Simulation summary

magnesium metaborate in I-4; QSGW; calculated VBM–CBM gap 11.6 eV
In<sub>4</sub>Sr in I4/mmm; PBE; calculated VBM–CBM gap 0.0 eV
cesium hydroxide in P4mm; HSE06; calculated VBM–CBM gap 5.4 eV
YAuO2 in R-3m; HSE06; calculated VBM–CBM gap 3.6 eV
potassium metaantimonate in Fd-3m; GW (G₀W₀@HSE06); calculated VBM–CBM gap 4.5 eV
cesium tetrachlorogallate in I-4; optB86b-vdW; calculated VBM–CBM gap 4.5 eV
Be<sub>2</sub>MgH<sub>6</sub> in F222; HSE06; calculated VBM–CBM gap 6.0 eV
RbSnAs in P63mc; r2SCAN+rVV10; calculated VBM–CBM gap 0.6 eV